Simulation summary

| compound | space group | case | functional | result |
|---|---|---|---|---|
| CdSr2O3 | C2/c, No. 15 | - | DFT-HSE06 | energy relative to the ordered Immm structure 0.506 meV atom⁻¹ |
| KGdTe2 | R-3m, No. 166 | - | vdW-DF-cx+U | total magnetic moment per atom 1.7 μ_B/atom |
| NiAgPd2In2 | P3m1, No. 156 | biaxially strained by +2% in the (11-20) plane | DFT-PBEsol | DOS within ~0.2 eV of EF 0.457 states/eV per atom; strain energy 8.144 meV atom⁻¹; average in-plane normal stress (+ tensile, − compressive) 3.837 GPa |
| AgPb2GaS4 | Pmn21, No. 31 | - | PET-MAD-S 1.6 (machine-learned potential) | average volume per atom 28 Å³/atom |
| EuMg2 | P6/mmm, No. 191 | - | DFT-PBEsol | theoretical bandgap energy 0.0 eV |
| chromium(III) oxychloride (CrOCl) | - | 2D slab, +1% in-plane uniaxial strain perpendicular to the shortest lattice vector, other dimensions fixed | DFT-PBEsol | IP 5.6 eV |
| PbCd3S4 | Pm, No. 6 | - | PET-OMat-S+D3(BJ) (machine-learned potential) | isotropic shear modulus μ (Hill approximation) 7.08 GPa; E_Hill 19.93 GPa; polycrystalline Poisson's ratio ν (Hill average) 0.407; longitudinal acoustic velocity (polycrystalline average) 2.946 km s⁻¹; speed of sound (shear waves, polycrystal) 1.164 km s⁻¹; Debye temperature derived from elastic moduli 131.4 K |
| C4H20B4Br2N2O6 | P-1, No. 2 | at 3 gigapascals | r2SCAN+D3(BJ) | B0 32 GPa |